First-principles data

amorphous La60Ti40 oxide; r²SCAN with HSE06's shift (remark: a learned potential made the glass); calculated E_Tauc 4.53 eV; refractive index n at λ = 633 nm 2.139
GeTe glass (atomic ratio Ge:Te = 30:70); r²SCAN+rVV10 (remark: a learned potential made the glass); material density 5.412 g/cm^3; E 21.9 GPa; mean number of nearest neighbours 2.69; mean bond length ⟨d⟩ 2.694 Å; ΔE_form 0.0625 eV atom⁻¹
Si–O–H glass (78 at.% Si, 8 at.% O and 14 at.% H, 2.341 g/cc); r²SCAN+rVV10 (remark: a learned potential made the glass); E 100 GPa; mean number of nearest neighbours 3.82; mean bond length ⟨d⟩ 2.262 Å; ΔE_form -0.0970 eV atom⁻¹; pressure 3.8 GPa
amorphous Al61Mg17B14Ti8 oxide; r²SCAN (remark: a learned potential made the glass); static dielectric constant 9.85
amorphous Si66Ca34 oxide; r²SCAN with HSE06's shift (remark: a learned potential made the glass); calculated E_Tauc 6.46 eV; refractive index n at λ = 633 nm 1.584
HfTaScTiOx glass (Hf:Ta:Sc:Ti = 64:19:12:5); r²SCAN with HSE06's shift (remark: a learned potential made the glass); calculated E_Tauc 4.79 eV; refractive index n at λ = 633 nm 2.120
HfZrMgAlOx glass (Hf:Zr:Mg:Al = 31:24:23:22); r²SCAN with HSE06's shift (remark: a learned potential made the glass); calculated E_Tauc 5.49 eV; refractive index n at λ = 633 nm 1.962
Ta–Ti–B glass (49 at.% Ta, 34 at.% Ti and 17 at.% B); r²SCAN (remark: a learned potential made the glass); material density 11.13 g/cm^3; mean number of nearest neighbours 12.0; mean bond length ⟨d⟩ 2.827 Å; ΔE_form -0.0466 eV atom⁻¹